Computed values

When a 2D sheet of Ti<sub>2</sub>ZrHfSe<sub>8</sub> (-0.5% in-plane uniaxial strain perpendicular to the shortest lattice vector) is calculated with HSE06 hybrid DFT, the ionization energy is 5.75 eV.
When a 2D sheet of ZrNI is calculated with PBEsol+U, the ionization energy is 5.78 eV.
We ran r2SCAN meta-GGA on a 2D sheet of ZrO<sub>2</sub> and found that its ionization energy is 8.18 eV.
When a sheet of Hf3TiS8 (+3% biaxial strain in its plane) is calculated with DFT (PBEsol), the ionization energy is 6.37 eV.
When a 2D sheet of NbSe<sub>2</sub>Cl<sub>2</sub> (-1% in-plane uniaxial strain perpendicular to the shortest lattice vector) is calculated with DFT-LDA, the ionization energy is 5.49 eV.
We ran vdW-DF-cx on a 2D sheet of Ge<sub>2</sub>SeTe (ε<sub>biax</sub> = -0.75% in plane) (remark: doubtful) and found that its ionization energy is 4.32 eV.
When a 2D sheet of MoWS<sub>3</sub>Te (ε<sub>biax</sub> = +1.6% in plane) is calculated with WC (remark: doubtful), the ionization energy is 5.76 eV.
When a 2D sheet of USbAsO<sub>6</sub> (ε<sub>biax</sub> = +2% in plane) is calculated with DFT (PBEsol) (remark: doubtful), the ionization energy is 6.34 eV.
We ran HSE12s on a 2D sheet of Sn<sub>4</sub>Se<sub>3</sub>Te (ε<sub>biax</sub> = +2.25% in plane) and found that its ionization energy is 4.93 eV.
When a 2D sheet of Sn<sub>2</sub>SeTe is calculated with HSE06 hybrid DFT, the ionization energy is 4.16 eV.
We ran LDA+U+SOC on a 2D sheet of AmOBr (ε<sub>biax</sub> = +0.75% in plane) and found that its ionization energy is 6.38 eV.
We ran HSE06 hybrid DFT on a sheet of GeSc2Se4 (remark: doubtful) and found that its ionization energy is 5.29 eV.